Calculated properties

Within rev-vdW-DF2, the reaction Sc(CH3CH(CH2)CH3)Cp2* → Sc(CH3C(CH2)CH3)Cp2* + H* on Al/Sc-terminated Al3Sc(111) (remark: this method puts whole depositions too far uphill; a pose with a barely broken bond is lower) is found to have a reaction energy at infinite separation of the adsorbed species of 0.15 eV.
The reaction Si-H* + Ru(tmm)(CO)3 → Si-Ru(CO)3(tmm·H)* (Ru(tmm)(CO)3 = tricarbonyl(trimethylenemethane)ruthenium) on Si(100)-(2×1), with one H on each dimer atom (1.18 nm² cell, gas at 10 Pa) was studied in transition-state theory on ωB97M-V//r2SCAN+rVV10 (remark: r2SCAN+rVV10 missed its lab check on sticking probabilities; from a constrained structure, not a true saddle; with estimated vibrations), where its Arrhenius activation energy referenced to the adsorbed state at 250 °C equals 1.83 eV, its base-10 logarithm of the unimolecular rate constant from the adsorbed state in s⁻¹ at 250 °C equals -3.8, its log10 of the rate constant of the reverse reaction in s⁻¹ at 250 °C equals -6.5 and its log10 of the forward rate per site in s⁻¹ at 250 °C, ignoring the reverse reaction equals -13.0.
Ti-site-substituted SrTiO3 in the perovskite structure (1 Hf per 4 f.u.) ((001)-oriented film under -2% biaxial strain, space group P4, pseudocubic setting with a ≤ b) was studied in r2SCAN+rVV10 (remark: this method missed its lab check; for one orientation of the dopants; the cell is polar, so this may be a frozen ferroelectric's response; r2SCAN+rVV10 missed a lab check of how strain shifts anatase's soft mode; omits the quantum motion that keeps real SrTiO3 non-polar), where its soft-mode frequency (E ∥ a) equals 125 1/cm, its soft-mode frequency along the b axis equals 125 1/cm, its c-axis soft-mode frequency equals 175 1/cm, its relative contribution of the soft mode to the lattice dielectric constant along a equals 0.40, its ratio of the soft-mode dielectric strength to the ionic permittivity along b equals 0.40 and its relative weight of the soft mode in the phonon part of the permittivity (E ∥ c) equals 0.33.
Within HSE, Al on Ti's site next to N on O's site in anatase TiO2 (I41/amd) (in its lowest form at each charge) (remark: the supercell may bias an open shell's anisotropy; not checked against measurements) is found to have a min eig(Pij), elastic dipole tensor, q = +1, EF − E_VBM = 0 (positive for expansion) of 3.0 eV, an intermediate principal value of the elastic dipole tensor (positive = expansive) for charge state +1, Fermi level at the VBM of 12.9 eV and a highest principal component of the elastic dipole tensor, P_max (charge state +1, Fermi level at the valence band maximum, positive for expansion of the host) of 14.5 eV.
Within RPBE + Boltzmann transport, Pt2CdZn (P4/mmm) (remark: the same calculation in r2SCAN missed its lab check) is found to have an electron mean free path λ along a at 295 K, from the ρλ product and the phonon-limited resistivity of 28.7 nm, an electron mean free path λ along c at 295 K, from the ρλ product and the phonon-limited resistivity of 31.7 nm, a λe along a (current-weighted, T = 295 K) of 31.0 nm and a current-weighted average electronic mean free path in the c direction at 295 K of 33.2 nm.
an isolated Rh adatom on Ir(100) was studied in transition-state theory on r2SCAN+rVV10 (remark: this method missed its lab check on barriers), where its hop frequency per pathway in the easiest direction at 25 °C equals 3.4e-06 s⁻¹, its hop frequency per pathway in the easiest direction at 100 °C equals 0.014 s⁻¹, its hop frequency per pathway in the easiest direction at 250 °C equals 170 s⁻¹ and its hop frequency per pathway in the easiest direction at 400 °C equals 33000 s⁻¹.
Within r2SCAN+rVV10 + SOC, S_ads on free-standing monolayer puckered GeS (remark: such values missed their lab check) is found to have a charge-state transition level (0/+) referenced to the VBM of -0.23 eV, a charge-state transition level (0/+) under the CBM of 2.19 eV, a position of the +1/0 defect transition level relative to E_vac of -5.57 eV, a charge-state transition level (-/0) referenced to the VBM of 1.91 eV, a charge-state transition level (-/0) under the CBM of 0.05 eV and a position of the 0/-1 defect transition level relative to E_vac of -3.43 eV.
The etch step *Ge + *OH + HF(g) → *Ge-F + H2O(g) (HF turning OH into H2O; once the site has reacted with 1 HF) on clean (110) facet of rutile-structured GeO2 (1.07 nm² surface cell) was studied in r2SCAN+rVV10 (remark: not checked against measurements; sensitive to the slab's thickness), where its energy barrier from the adsorbed state equals 0.10 eV, its ΔETS (relative to the separated reactants) equals -0.55 eV and its energy barrier of the back reaction from the adsorbed products equals 0.09 eV.
An In atom (bonded to 5 O; to 6 O without the defect; 2.65 Å from the defect) at an O vacancy (charge 0; the missing O was bonded to 2 In and 2 Ga; nearest metals Ga at 1.8 Å, In at 1.9 Å, Ga at 2.2 Å, In at 2.7 Å and Ga at 3.3 Å) in amorphous In-Ga-O with In:Ga = 3:1 was studied in LAK on r2SCAN geometries (remark: such values missed their lab check, which had only other elements; a learned potential made the glass; it may ionize in a larger cell), where its C_Q(¹¹⁵In) equals 259 MHz.
Within rev-vdW-DF2//r2SCAN+rVV10, the reaction Mo(CO)6 → Mo(CO)5* + CO* at a full inhibitor layer of iodoethane (bound by EtI → C2H4* + I* + ½ H2; 2.7 per nm²) on clean tungsten (110) surface (1.48 nm² supercell) (remark: not checked against measurements; from a constrained structure, not a true saddle; the inhibitors move aside, over an unknown barrier; the top may be a constrained point on the way into the layer) is found to have a saddle-point energy relative to the isolated reactants of 0.33 eV and a transition-state destabilization by the inhibitor (positive if raised), inhibited minus uninhibited surface at their respective best sites of 5.17 eV.
Within r2SCAN with semicore states, a Zn atom (bonded to 3 O at 1.86 to 1.92 Å) in amorphous Ga-Zn oxide (Ga:Zn = 1:5) (defect-free, quenched sample 1) (remark: such values missed their lab check; a learned potential made the glass) is found to have a nuclear quadrupole coupling constant C_Q of ⁶⁷Zn of 56.3 MHz.
An In atom (bonded to 6 O; 3.54 Å from the defect) at interstitial H (charge +1; as a hydroxyl; nearest metals In at 2.6 Å, In at 2.7 Å, In at 2.9 Å, In at 3.0 Å and In at 3.2 Å) in amorphous In-Zn-O with In:Zn = 5:1 was studied in r²SCAN (remark: not checked against measurements; a learned potential made the glass; without the cell's charged background, about 0.2 eV higher per unit of positive charge; with the core hole its sign may differ), where its ΔEB(In 1s, initial state) with respect to the pristine-film In average equals 0.10 eV and its initial-state contribution to the In 1s binding energy shift, referenced to the same atom with no defect present equals 0.05 eV.
wurtzite Al0.67Sc0.33N alloyed with Gd at 4.17% of the cation sites (zero external stress, random alloy modelled by one Al30Sc16Gd2N48 SQS) was studied in LDA (remark: the same calculation in r2SCAN+rVV10 missed its lab check), where its high-frequency dielectric constant perpendicular to the c axis equals 5.55 and its high-frequency dielectric constant parallel to the c axis equals 5.81.
Within GGA-PBEsol, B1 MgO with 1 substitutional Be on the Mg sublattice per 16-formula-unit supercell ((111) film at -2% biaxial strain, space group Cm, pseudocubic axes a ≤ b ≤ c, single domain at 0 K and fixed strain) (remark: not checked against measurements; r2SCAN+rVV10 missed a lab check of how strain shifts anatase's soft mode; r2SCAN+rVV10 misses the rise in permittivity seen in real (Be,Mg)O films) is found to have an induced out-of-plane polarisation at a field of 1 MV/cm, in the softer sense of 0.85 μC/cm2 and a stored energy density U (E = 1 MV/cm, out of plane, softer polarity) of 0.43 J/cm³.
An H atom (of a hydroxyl; nearest O at 0.980 and 1.97 Å; its O has Ga at 2.03 Å (which has 5 O), In at 2.30 Å (4 O)) at interstitial H (charge -1; as a hydroxyl; nearest metals Ga at 2.4 Å, Ga at 2.7 Å, In at 2.7 Å, Ga at 2.8 Å and Ga at 3.1 Å) in In-Ga-Zn oxide (amorphous, 2:1:1 metal atomic ratio) was studied in r²SCAN (remark: such values missed their lab check, which had only other elements; a learned potential made the glass; the structure isn't a minimum in HSE06; it may ionize in a larger cell; metals trap two of the electrons, and in HSE06 such forms are almost never as stable as charge +1), where its ²H quadrupole coupling C_Q (eQV_zz/h) equals 0.250 MHz and its asymmetry parameter η of the electric field gradient tensor equals 0.05.
decomposition of surface-bound cyclo[C(CH(CH3)2)CHCHC(CH3)(O)CHCH] to adsorbed cyclo[C(CH(CH3)2)CHCC(CH3)(O)CHCH] and adsorbed H over Ru(10-15) was studied in rev-vdW-DF2 (remark: not checked against measurements), where its reaction energy at infinite separation of the adsorbed species equals -0.14 eV.